First-principles data

| Formula | Case | Method | Remark | Decadic logarithm of the uptake rate ratio r(Mo(110))/r(Ta2O5) at 250 °C |
|---|---|---|---|---|
| clean Mo(110) surface versus an a-Ta2O5 surface with 4.7 OH groups per nm² | initial uptake of MoCl5 after the inhibitor 3-hexyne (100 Pa; a full layer wherever it stays), at 10 Pa precursor | transition-state theory on r2SCAN+rVV10 (no better than guessing on published processes) | this method missed its lab check on sticking probabilities; first steps on ideal surfaces, not a film's selectivity; one patch of a glass that a learned potential made; the slab has a lower form; this approach missed its lab check on selectivity; uptake on Mo(110) is rough; uptake on Ta2O5 may be too high | 0.0 |